Computed values

Crystal; Symmetry; System; Functional; Strain along the (001) plane normal [%]
tetragonal FeSc2Mg; P4/mmm; biaxial ε∥ = -2%, (001) plane; r2SCAN meta-GGA; 2.241
BaSr3Zr4O12; P-42m; -0.5% biaxial strain in the (001) plane; r2SCAN meta-GGA; 0.279